Computed values

MgCl2, two-dimensional structure, both in-plane lattice constants changed by +1%; PET-MAD-S 1.6 (machine-learned potential) (remark: without LO-TO splitting); ω_max(Γ) 382 cm-1
Rh2PuSi2 in I4/mmm, no. 139, +2% isotropic strain within the (100) plane; PBEsol+SOC (remark: not the ground state); electronic density of states near the Fermi level (within about 0.2 eV) 1.514 states/eV per atom; largest on-site spin moment 4.575 μ_B; max. abs. orbital moment on a single atom 2.593 μ_B